PBEsol+SOC gives TaV2Pd9 (space group P-3m1) a density of states within about 0.4 eV of the Fermi level of 0.793 states/eV per atom, a largest spin moment on one atom of 1.741 μB and a largest orbital moment on one atom, in size of 0.017 μB.

DFT-HSE06 predicts that ordered ScNbSn₀.₅Ge₀.₅ (space group Imma, orthorhombic) has a density of states within about 0.4 eV of the Fermi level of 0.644 states/eV per atom and a highest zone-centre vibration of the computed cell of 263.8 cm⁻¹.

SG4 gives InAlZnY₃ (space group I4/mmm, tetragonal) a density of states within about 0.4 eV of the Fermi level of 0.587 states/eV per atom and an energy of mixing from Y3ZnAl2 and Y3ZnIn2 in the P4/mmm structure of 9.861 meV/atom.

DFT-r2SCAN gives RhCo₃Si₈ (space group P422, tetragonal) a density of states within about 0.4 eV of the Fermi level of 0.322 states/eV per atom, a highest zone-centre vibration of the computed cell of 424.5 cm⁻¹ and an energy of mixing from CoSi2 and RhSi2 in the I4/mcm structure of 17.76 meV/atom.

WC gives ε-Ti2N (space group P42/mnm) a density of states within about 0.4 eV of the Fermi level of 0.519 states/eV per atom.

DFT-r2SCAN predicts that ordered Mg₂.₅Cd₀.₅Zn₂Sn (space group I4/mmm, tetragonal) (+2.4% biaxial strain in (001), no Poisson relaxation) has a density of states within about 0.4 eV of the Fermi level of 0.337 states/eV per atom.

DFT-r2SCAN predicts that cubic zirconium(II) oxide has a density of states within about 0.4 eV of the Fermi level of 0.460 states/eV per atom and a highest zone-centre vibration of the computed cell of 403.4 cm⁻¹.

r²SCAN+D3(BJ) predicts that GaK₂BC₂ (space group C2/m, monoclinic) has a density of states within about 0.4 eV of the Fermi level of 0.133 states/eV per atom and an energy of mixing from KBC and KGaC in the P63/mmc structure of 115.2 meV/atom.

SG4 gives ordered Nb₃Mo₁.₅W₀.₅ (space group Amm2, orthorhombic) a density of states within about 0.4 eV of the Fermi level of 0.848 states/eV per atom and an energy of mixing from Nb3Mo2 and Nb3W2 in the I4/mmm structure of 0.453 meV/atom.

DFT-r2SCAN predicts that PdPtSi (space group P4/nmm, tetragonal) has a density of states within about 0.4 eV of the Fermi level of 0.166 states/eV per atom and a highest zone-centre vibration of the computed cell of 469.8 cm⁻¹.

HISS predicts that Bi₂YLu (space group C2/m, monoclinic) has a density of states within about 0.4 eV of the Fermi level of 0.086 states/eV per atom.

DFT-PBEsol gives Al₆Ga₃Zr₂Hf (space group Fmmm, orthorhombic) a density of states within about 0.4 eV of the Fermi level of 0.324 states/eV per atom, a shear modulus (Hill average) of 87.14 GPa, a Young's modulus (Hill average) of 207.5 GPa, a highest zone-centre vibration of the computed cell of 335.6 cm⁻¹, an energy of mixing from HfGaAl2 and ZrGaAl2 in the I4/mmm structure of 0.001 meV/atom and a Poisson's ratio (Hill average) of 0.191.

DFT-PBEsol predicts that NiRuP (space group F4̄3m, cubic) has a density of states within about 0.4 eV of the Fermi level of 0.528 states/eV per atom and a highest zone-centre vibration of the computed cell of 428.5 cm⁻¹.

DFT-PBEsol predicts that GaLiSc₂ (space group I4/mmm, tetragonal) has a density of states within about 0.4 eV of the Fermi level of 0.837 states/eV per atom and a highest zone-centre vibration of the computed cell of 369.8 cm⁻¹.

DFT-PBEsol predicts that Zn₂AuPtSr₂Si₄ (space group C222, orthorhombic) has a density of states within about 0.4 eV of the Fermi level of 0.277 states/eV per atom, a shear modulus (Hill average) of 53.17 GPa, a Young's modulus (Hill average) of 134.4 GPa, a highest zone-centre vibration of the computed cell of 390.9 cm⁻¹, an energy of mixing from SrAuZnSi2 and SrPtZnSi2 in the I-4m2 structure of -5.313 meV/atom and a Poisson's ratio (Hill average) of 0.264.

DFT-r2SCAN gives MoTi₃Hf₂N₆ (space group P3̄m1, trigonal) a density of states within about 0.4 eV of the Fermi level of 0.480 states/eV per atom.